First-principles data

Compound; Symmetry; System; Method; Remark; Result
regular O atom near the interface of amorphous SiO2 on rutile SnO2(101); -; 0.8 Å into the amorphous SiO2 from interface 1, total charge +1, reaction: O-H → H on another O, sought towards the channel's middle; HISS; "one path at one site in one model; not checked against measurements"; energy difference between final and initial states, E_f − Ei 0.75 eV
CHOH/Ir(211) with 1.6 acac nm⁻² preadsorbed; -; 1.82 nm² cell, acac: acetylacetonate; r2SCAN+rVV10//rev-vdW-DF2; "the same calculation in rev-vdW-DF2 missed its lab check on clean surfaces; the layer has a lower arrangement that the search missed; the search may have missed a lower arrangement of the layer; the clean surface's cell may differ in width"; shift in adsorption energy vs. the clean surface (positive if weaker) 0.00 eV
tetragonal P42/nmc Hf₀.₂₅Zr₀.₇₅O₂ with Ga substituting 12.5% of the cation sites and charge-compensating vacancies on 3.12% of the O sites; -; stress-free, Zr₂₁Hf₇Ga₄O₆₂ SQS supercell, one configuration; r2SCAN+rVV10; "not checked against measurements; the tetragonal cell is distorted, and is tetragonal only on average"; "shortest lattice parameter of the pseudocubic cell 5.057 Å; intermediate pseudocubic lattice parameter 5.083 Å; longest pseudocubic lattice constant 5.146 Å"
bare θ-TaN(0001), Ta-terminated; -; etch step O3(g) → O (on 3 Ta) + O2 (near the surface, with no covalent bond to it) (O3 breaking its O-O bond), surface unit cell of 0.89 nm²; r2SCAN+rVV10; "not checked against measurements; no saddle was found; the surface is metastable, as it has a lower form"; energy barrier from the start of the reaction path 0.00 eV
the gas-phase ligand exchange Pt(CH2CHCH2)2 + BH3 → PtH(CH2CHCH2) + BH2CH2CHCH2; -; -; ωB97M-V//ωB97X-D3(BJ); not checked against measurements; "ΔrH(298 K) 85.9 kJ/mol; Gibbs free energy of reaction at 100 °C and 1 bar 64.2 kJ/mol; Gibbs free energy of reaction at 200 °C and 1 bar 58.5 kJ/mol; Gibbs free energy of reaction at 300 °C and 1 bar 52.8 kJ/mol; Gibbs free energy of reaction at 400 °C and 1 bar 47.2 kJ/mol"
As1 Nb1; I4₁md; substrate-free layer, 0.68 nm thick, parallel to the (112) plane, 6 atomic planes, asymmetric terminations, Nb-terminated upper surface with an ordered array of 3.2 O adatoms per nm², 300 K, current parallel to [11̄0]; r2SCAN meta-GGA; "not checked against measurements; magnetic here, unlike the bulk, perhaps spuriously; functionals differ widely on its moments; very sensitive to the Fermi level"; "width-normalized ballistic conductance 0.298 G₀/nm; Sharvin conductance per unit area 0.0340 ×10¹⁵ S/m²; ratio of ballistic conductance per cross-sectional area to that of the bulk 0.605; (σ/τ)/(σ/τ)_bulk at equal constant τ 0.211; percentage of ballistic conductance carried by majority-spin electrons 88 %"
amorphous indium zinc oxide with an atomic In:Zn ratio of 1:2; -; "O atom (of a hydroxyl; neighbours Zn at 2.05 Å (which has 4 O), Zn at 2.12 Å (4 O), In at 2.25 Å (6 O); H at 0.971 Å; 0.97 Å from the defect) at interstitial H (charge +1; as a hydroxyl; nearest metals Zn at 2.4 Å, Zn at 2.5 Å, In at 2.7 Å, In at 2.7 Å and Zn at 3.0 Å)"; r2SCAN ΔSCF; "a learned potential made the glass; without the cell's charged background, about 0.2 eV higher per unit of positive charge"; XPS chemical shift ΔEb of the O 1s level relative to its mean in the defect-free film 2.06 eV
Al3 Y1; P6₃/mmc; anti-site disordering, LRO parameter 0.75, ordered = 1, random = 0; DFT (PBEsol); the lattice partly rebuilt itself on relaxing; "D_calc 3.61 g/cm^3; ΔV/V0 vs. the defect-free crystal with equal site count (uncertainty ≥ 0.5 percentage points) 2.0 %"